With r²SCAN, we obtain for orthorhombic Mn5Ga3Ge2 (Cmcm) a C11 of 145 GPa, a C12 of 18.4 GPa, a C13 of 53.2 GPa, a C22 of 125 GPa, a C23 of 22.5 GPa and a C33 of 110 GPa.
Calculations on monoclinic Ti3MoB4 (Pm) with r²SCAN yield a C44 of 249 GPa, a C55 of 197 GPa, a C66 of 208 GPa, a C15 of 5.6 GPa, a C25 of -2.4 GPa and a C35 of 10.8 GPa.
Calculations on orthorhombic Cu5Zn (Cmmm) with r²SCAN yield a C44 of 80.8 GPa, a C55 of 89.4 GPa and a C66 of 89.4 GPa.
Calculations on W2Co3Ir3 (Pm) with r²SCAN yield a C44 of 133 GPa, a C55 of 161 GPa, a C66 of 120 GPa, a C15 of 6.6 GPa, a C25 of 23.1 GPa and a C35 of -26.1 GPa.
With r2SCAN+U, we obtain for orthorhombic V4O9 (Pnma) a C11 of 127 GPa, a C12 of 78.6 GPa, a C13 of 91.6 GPa, a C22 of 294 GPa, a C23 of 93.5 GPa and a C33 of 154 GPa.
With r²SCAN, we obtain for hexagonal CaLaPt4In2 (P-6m2) a C11 of 168 GPa, a C12 of 106 GPa, a C13 of 67.5 GPa, a C33 of 127 GPa and a C44 of 37.1 GPa.
Calculations on Lu2O2(O2) (C2/m) with r²SCAN yield a C46 of 8.7 GPa.
Calculations on Rh4SnGe3 (Pm) with r²SCAN yield a C46 of -3.4 GPa.